Computed values

- Bi6S11I in No. 12, near configuration: HSE06+D3(BJ) (remark: doubtful: it includes the strain energy of another functional's geometry) E(pair) − E(isolated defects) -1.461 eV
- MgCd5Zn6S9Se3 in No. 8, near configuration: r2SCANh (remark: doubtful: it includes the strain energy of another functional's geometry) E(pair) − E(isolated defects) 0.021 eV
- NbGa5Se9 in No. 1, pair in the far arrangement: AM05 (remark: doubtful: it includes the strain energy of another functional's geometry) E(pair) − E(isolated defects) -0.032 eV
- LaPd4Zn7Ga in No. 8, pair in the far arrangement: r2SCAN (remark: doubtful: the cell may not be fully relaxed) E(pair) − E(isolated defects) 0.045 eV